Simulation summary

r2SCAN meta-GGA predicts that Ta3Mo3C4N2 (P2) has a transverse speed of sound in a polycrystal of 4.375 km/s and an elastic Debye temperature of 655.1 K.
DFT (PBEsol) gives tetragonal Zr₃Fe₂Ir intermetallic (P4/mmm) a transverse speed of sound in a polycrystal of 2.245 km/s and an elastic Debye temperature of 298.4 K.
PET-OMAD-S (machine-learned potential) gives monoclinic SnPb₂CdTe₄ (tin lead cadmium telluride) (P2/m) a transverse speed of sound in a polycrystal of 1.654 km/s and an elastic Debye temperature of 174.8 K.
EAM (force field) predicts that orthorhombic Fe₂Pd₃Ni₇ intermetallic (Cmmm) has a transverse speed of sound in a polycrystal of 2.334 km/s and an elastic Debye temperature of 339.2 K.